With a fit to the RPA's screening (on r²SCAN's bands), we obtain for kesterite Na₂ZnSnS₄ a range-separation parameter of 1.17 Å⁻¹.